Simulation summary

Within r2SCAN+rVV10, Hf0.5Zr0.5O2:Y (Pca2₁, 6.25% cation-site substitution, 1.56% of O sites vacant for charge balance) (coherent with the (111) plane of the polar phase at +2% biaxial strain, in its own most stable orientation, one SQS supercell (Hf15Zr15Y2O63)) (remark: not checked against measurements) is found to have a relative energy (polar Pca2_1 film = 0) of 0.0 meV per formula unit. polar orthorhombic (Pca21) HfO2 (clamped to the polar phase's (001) plane at -1% biaxial strain, in its own lowest orientation) was studied in HSE06 on r2SCAN+rVV10 geometries (remark: not checked against measurements), where its relative energy (polar Pca2_1 film = 0) equals 0.0 meV per formula unit. Within HSE06 on r2SCAN+rVV10 geometries, Ba:HfO2 in the non-polar Pbcn phase, with Ba on 3.12% of cation sites and compensating V_O on 1.56% of O sites (coherent with the (001) plane of the polar phase at 0% biaxial strain, in its own most stable orientation, one SQS supercell (Hf31BaO63)) (remark: not checked against measurements) is found to have a relative energy (polar Pca2_1 film = 0) of 16.2 meV per formula unit. Within HSE06 on r2SCAN+rVV10 geometries, polar orthorhombic Hf0.5Zr0.5O2 with Ti substituting for 6.25% of the cations (coherent with the (001) plane of the polar phase at -2% biaxial strain, in its own most stable orientation, one SQS supercell (Hf15Zr15Ti2O64)) (remark: not checked against measurements) is found to have a relative energy (polar Pca2_1 film = 0) of -24.9 meV per formula unit. Within PBEsol, Gd-doped tetragonal (P42/nmc) ZrO2 with Gd on 6.25% of cation sites and compensating vacancies on 1.56% of O sites (coherent with the (001) plane of the polar phase at 0% biaxial strain, in its own most stable orientation, one SQS supercell (Zr30Gd2O63)) (remark: the same calculation in r2SCAN+rVV10 missed its lab check) is found to have a relative energy (polar Pca2_1 film = 0) of 8.2 meV per formula unit. Within HSE06 on r2SCAN+rVV10 geometries, Ge:ZrO2 in the antipolar Pbca phase, 6.25 cation% Ge (coherent with the (111) plane of the polar phase at 0% biaxial strain, in its own most stable orientation, one SQS supercell (Zr30Ge2O64)) (remark: not checked against measurements) is found to have a relative energy (polar Pca2_1 film = 0) of 32.0 meV per formula unit. Within r2SCAN, monoclinic (P21/c) HfO2 with Al on 6.25% of the cation sites and compensating vacancies on 1.56% of the O sites (clamped to the polar phase's (001) plane at -3% biaxial strain, in its own lowest orientation, one quasi-random Hf30Al2O63 cell) (remark: not checked against measurements) is found to have a relative energy (polar Pca2_1 film = 0) of -52.3 meV per formula unit. Within PBEsol, Hf0.5Zr0.5O2:Sc (Pca2₁, 6.25% cation-site substitution, 1.56% of O sites vacant for charge balance) (coherent with the (001) plane of the polar phase at +2% biaxial strain, in its own most stable orientation, one SQS supercell (Hf15Zr15Sc2O63)) (remark: not checked against measurements) is found to have a relative energy (polar Pca2_1 film = 0) of -13.3 meV per formula unit. ZrO2:Ca (Pca2₁, 3.12% cation-site substitution, 1.56% of O sites vacant for charge balance) (coherent with the (001) plane of the polar phase at +1% biaxial strain, in its own most stable orientation, one SQS supercell (Zr31CaO63)) was studied in r2SCAN (remark: not checked against measurements), where its relative energy (polar Pca2_1 film = 0) equals -5.3 meV per formula unit. Within HSE06 on r2SCAN+rVV10 geometries, non-polar orthorhombic (Pbcn) Hf0.5Zr0.5O2 (clamped to the polar phase's (001) plane at -1% biaxial strain, in its own lowest orientation, one quasi-random Hf16Zr16O64 cell) (remark: not checked against measurements) is found to have a relative energy (polar Pca2_1 film = 0) of 9.4 meV per formula unit. Within LDA, monoclinic HfO2, space group P21/c, doped with magnesium (3.12% of cation sites) and containing 1.56% compensating oxygen vacancies (coherent with the (111) plane of the polar phase at 0% biaxial strain, in its own most stable orientation, one SQS supercell (Hf31MgO63)) (remark: not checked against measurements; the monoclinic phase is strongly distorted) is found to have a relative energy (polar Pca2_1 film = 0) of 55.6 meV per formula unit. Within PBEsol, Ti-doped m-ZrO2 (P21/c), 6.25 cat% Ti (coherent with the (111) plane of the polar phase at -2% biaxial strain, in its own most stable orientation, one SQS supercell (Zr30Ti2O64)) (remark: not checked against measurements; the monoclinic phase is strongly distorted) is found to have a relative energy (polar Pca2_1 film = 0) of -12.3 meV per formula unit.